Computed values

Calculations on rhombohedral BiFeO3 (R3c, rhombohedral) (-3% equibiaxial strain in (0001)) with PBEsol (remark: without LO-TO splitting) yield a highest Γ-point phonon frequency of 595 cm⁻¹. As measured, unstrained BiFeO3 (rhombohedral R3c) has a highest zone-centre phonon of 525 cm⁻¹ (bulk sample, E mode, Raman spectroscopy).

Calculations on Al2PAsO8 (Cmmm, orthorhombic) with HSE06 (remark: without LO-TO splitting) yield a highest Γ-point phonon frequency of 912 cm⁻¹.

Calculations on LiSe2 (P21/c, monoclinic) with HSE06 (remark: without LO-TO splitting) yield a highest Γ-point phonon frequency of 346 cm⁻¹.

Calculations on AlSBr (Pmn21, orthorhombic) with rVV10 (remark: without LO-TO splitting) yield a highest Γ-point phonon frequency of 453 cm⁻¹.